With r²SCAN+rVV10, we obtain for Sr3Ac2UP6 in C2/m a density-of-states mass of conduction electrons of 12 mₑ, a Nc at room temperature of 1e+21 cm⁻³, an energy separation to the next conduction band of 0.11 eV, an effective mass (holes) of 1.5 mₑ, a m*_DOS,h of 3.7 mₑ and a Nv at room temperature of 1.8e+20 cm⁻³.

Calculations on Ca2UF8 in I4/mmm with r²SCAN+U yield a density-of-states mass of conduction electrons of 23 mₑ, a Nc at room temperature of 2.7e+21 cm⁻³, an energy of the next same-spin conduction band above the lowest conduction band of 0.15 eV, a spin splitting between the conduction band edges of 1.11 eV, a m*_DOS,h of 33 mₑ and a Nv at room temperature of 4.7e+21 cm⁻³.

With r²SCAN+rVV10, we obtain for Cs2La10Co2I17 (cesium lanthanum cobalt iodide) in C2/m, #12 a density-of-states mass of conduction electrons of 1.6 mₑ, a Nc at room temperature of 5.2e+19 cm⁻³, an energy of the next same-spin conduction band above the lowest conduction band of 0.09 eV, an effective mass (holes) of 5.1 mₑ, a m*_DOS,h of 4.0 mₑ and a Nv at room temperature of 2e+20 cm⁻³.

With r²SCAN+rVV10, we obtain for C13H13N3O in Pc, #7 a density-of-states mass of conduction electrons of 11 mₑ, a Nc at room temperature of 9.5e+20 cm⁻³, an energy separation to the next conduction band of 0.00 eV, an effective mass (holes) of 22 mₑ, a m*_DOS,h of 19 mₑ and a Nv at room temperature of 2.1e+21 cm⁻³.

Calculations on K3GdV2O8 (potassium gadolinium vanadium oxide) in P2_1/m, #11 with DFT-r2SCAN yield a density-of-states mass of conduction electrons of 7.4 mₑ, a Nc at room temperature of 5e+20 cm⁻³, an energy of the next same-spin conduction band above the lowest conduction band of 0.00 eV, a spin splitting between the conduction band edges of 0.03 eV, an effective mass (holes) of 10 mₑ and a m*_DOS,h of 10 mₑ.

Calculations on Zn3CoO4 (zinc cobalt oxide) in Pmn2_1, #31 with r²SCAN+U yield a density-of-states mass of conduction electrons of 0.25 mₑ, a Nc at room temperature of 3.1e+18 cm⁻³, an energy of the next same-spin conduction band above the lowest conduction band of 2.58 eV, an effective mass (holes) of 7.6 mₑ, a m*_DOS,h of 7.3 mₑ and a Nv at room temperature of 4.9e+20 cm⁻³.

Calculations on Fe2Ag2Sr3O5Se2 in I4/mmm, #139 with DFT-r2SCAN yield a density-of-states mass of conduction electrons of 27 mₑ, a Nc at room temperature of 3.5e+21 cm⁻³, an energy of the next same-spin conduction band above the lowest conduction band of 0.00 eV, an effective mass (holes) of 0.92 mₑ, a m*_DOS,h of 3.5 mₑ and a Nv at room temperature of 1.7e+20 cm⁻³.

Calculations on Ga2Ag2TeS3 in C2, #5 with DFT-r2SCAN yield a density-of-states mass of conduction electrons of 0.16 mₑ, a Nc at room temperature of 1.6e+18 cm⁻³, an energy separation to the next conduction band of 1.46 eV, an effective mass (holes) of 0.76 mₑ, a m*_DOS,h of 0.93 mₑ and a Nv at room temperature of 2.3e+19 cm⁻³.

With r²SCAN+rVV10, we obtain for TmHI2 in R3m, #160 a density-of-states mass of conduction electrons of 3.8 mₑ, a Nc at room temperature of 1.9e+20 cm⁻³, an energy separation to the next conduction band of 0.65 eV, an effective mass (holes) of 1.0 mₑ, a m*_DOS,h of 1.8 mₑ and a Nv at room temperature of 6.2e+19 cm⁻³.

With r²SCAN+rVV10, we obtain for AgTl2PSe4 in I-4, #82 a density-of-states mass of conduction electrons of 0.93 mₑ, a Nc at room temperature of 2.3e+19 cm⁻³, an energy separation to the next conduction band of 0.76 eV, an effective mass (holes) of 0.56 mₑ, a m*_DOS,h of 0.87 mₑ and a Nv at room temperature of 2e+19 cm⁻³.

Calculations on C3H6N4O in P2_1/c, #14 with r²SCAN+rVV10 yield a density-of-states mass of conduction electrons of 9.0 mₑ, a Nc at room temperature of 6.7e+20 cm⁻³, an energy separation to the next conduction band of 0.00 eV, an effective mass (holes) of 39 mₑ, a m*_DOS,h of 22 mₑ and a Nv at room temperature of 2.7e+21 cm⁻³.

With r²SCAN+rVV10, we obtain for TlCsB2Cl8 in R-3, #148 a density-of-states mass of conduction electrons of 1.1 mₑ, a Nc at room temperature of 2.8e+19 cm⁻³, an energy separation to the next conduction band of 0.27 eV, an effective mass (holes) of 4.9 mₑ, a m*_DOS,h of 10 mₑ and a Nv at room temperature of 8.2e+20 cm⁻³.

Calculations on RaCeCuS3 (radium cerium copper sulfide) in Cmcm, #63 with r²SCAN+rVV10 yield a density-of-states mass of conduction electrons of 0.67 mₑ, a Nc at room temperature of 1.4e+19 cm⁻³, an energy of the next same-spin conduction band above the lowest conduction band of 0.42 eV, a m*_DOS,h of 30 mₑ, a Nv at room temperature of 4e+21 cm⁻³ and a VB1–VB2 splitting in the spin channel of the VBM of 0.00 eV.

With DFT-r2SCAN, we obtain for La3BeCrS7 (lanthanum beryllium chromium sulfide) in P6_3, #173 a density-of-states mass of conduction electrons of 6.1 mₑ, a Nc at room temperature of 3.8e+20 cm⁻³, an energy of the next same-spin conduction band above the lowest conduction band of 0.00 eV, an effective mass (holes) of 1.1 mₑ, a m*_DOS,h of 1.1 mₑ and a Nv at room temperature of 2.9e+19 cm⁻³.

Calculations on Na2Si2Se5 in Cmcm with r²SCAN+rVV10 yield a density-of-states mass of conduction electrons of 0.84 mₑ, a Nc at room temperature of 1.9e+19 cm⁻³, an energy separation to the next conduction band of 0.15 eV, an effective mass (holes) of 1.3 mₑ, a m*_DOS,h of 3.9 mₑ and a Nv at room temperature of 2e+20 cm⁻³.

Calculations on C16H21ClNRu in P-1 with r²SCAN+rVV10 yield a density-of-states mass of conduction electrons of 13 mₑ, a Nc at room temperature of 1.1e+21 cm⁻³, an energy separation to the next conduction band of 1.05 eV, an effective mass (holes) of 13 mₑ, a m*_DOS,h of 11 mₑ and a Nv at room temperature of 9.3e+20 cm⁻³.

With r²SCAN+U, we obtain for Fe4O3F5 in Imm2, #44 a density-of-states mass of conduction electrons of 18 mₑ, a Nc at room temperature of 1.9e+21 cm⁻³, an energy of the next same-spin conduction band above the lowest conduction band of 0.18 eV, a spin splitting between the conduction band edges of 0.12 eV, an effective mass (holes) of 12 mₑ and a m*_DOS,h of 13 mₑ.

Calculations on CaAg2AlF8 (calcium silver aluminum fluoride) in P2/m, #10 with DFT-r2SCAN yield a density-of-states mass of conduction electrons of 10 mₑ, a Nc at room temperature of 8.5e+20 cm⁻³, an energy of the next same-spin conduction band above the lowest conduction band of 3.14 eV, a spin splitting between the conduction band edges of 3.16 eV, an effective mass (holes) of 14 mₑ and a m*_DOS,h of 8.6 mₑ.

Calculations on Tl3Ho2PuS6 (thallium holmium plutonium sulfide) in C2/m, #12 with r²SCAN+rVV10 yield a density-of-states mass of conduction electrons of 14 mₑ, a Nc at room temperature of 1.3e+21 cm⁻³, an energy of the next same-spin conduction band above the lowest conduction band of 0.06 eV, a m*_DOS,h of 17 mₑ, a Nv at room temperature of 1.7e+21 cm⁻³ and a VB1–VB2 splitting in the spin channel of the VBM of 0.00 eV.

With DFT-r2SCAN, we obtain for ZnIn2SnO6 (zinc indium tin oxide) in R3, #146 a density-of-states mass of conduction electrons of 0.21 mₑ, a Nc at room temperature of 2.4e+18 cm⁻³, an energy separation to the next conduction band of 4.13 eV, an effective mass (holes) of 4.1 mₑ, a m*_DOS,h of 7.7 mₑ and a Nv at room temperature of 5.4e+20 cm⁻³.

With r²SCAN+rVV10, we obtain for C6H14Cl5MoN2O2 in P-1 a density-of-states mass of conduction electrons of 19 mₑ, a Nc at room temperature of 2.1e+21 cm⁻³, an energy of the next same-spin conduction band above the lowest conduction band of 0.11 eV, a m*_DOS,h of 21 mₑ, a Nv at room temperature of 2.4e+21 cm⁻³ and a VB1–VB2 splitting in the spin channel of the VBM of 1.20 eV.

Calculations on C6H10O5 in P2_1, #4 with r²SCAN+rVV10 yield a density-of-states mass of conduction electrons of 11 mₑ, a Nc at room temperature of 8.7e+20 cm⁻³, an energy separation to the next conduction band of 0.00 eV, an effective mass (holes) of 7.8 mₑ, a m*_DOS,h of 8.8 mₑ and a Nv at room temperature of 6.6e+20 cm⁻³.

With DFT-r2SCAN, we obtain for chalcopyrite BeGeP2 a density-of-states mass of conduction electrons of 0.61 mₑ, a Nc at room temperature of 1.2e+19 cm⁻³, an energy separation to the next conduction band of 0.00 eV, an effective mass (holes) of 0.37 mₑ, a m*_DOS,h of 1.0 mₑ and a Nv at room temperature of 2.6e+19 cm⁻³.

With r²SCAN+rVV10, we obtain for Na3CePr2S6 (sodium cerium praseodymium sulfide) in C2/m, #12 a density-of-states mass of conduction electrons of 0.98 mₑ, a Nc at room temperature of 2.4e+19 cm⁻³, an energy of the next same-spin conduction band above the lowest conduction band of 0.22 eV, a spin splitting between the conduction band edges of 0.06 eV, a m*_DOS,h of 19 mₑ and a Nv at room temperature of 2.1e+21 cm⁻³.